Calculated properties

formula & symmetry & method & energy of mixing ΔE_mix (reference states: WMoRuNi and WNbRuNi, both in space group Pmmm) [meV per atom] \\
\hline
W₃Nb₂MoRu₃Ni₃ & P-1 & r²SCAN+rVV10 & -4.662 \\